Calculated properties

ωB97X-D3(BJ) gives gaseous SiCl3(hfac) (name: trichloro(hexafluoroacetylacetonato)silane) a min. Si-Cl distance (centre to ligand) of 2.003 angstrom, a maximum centre-to-ligand Si–Cl distance of 2.018 angstrom, a min. Si-O distance (centre to ligand) of 1.644 angstrom, a maximum centre-to-ligand Si–O distance of 3.111 angstrom, a smallest angle between two Si–Cl bonds at the same Si atom of 109 deg and a largest chlorine–silicon–chlorine bond angle of 113 deg.